Crystal & Symmetry & Method & Calculated band gap [eV] \\
\hline
VTlHBr$_2$ & Cmcm, #63 & DFT-HSE06 & 2.80 \\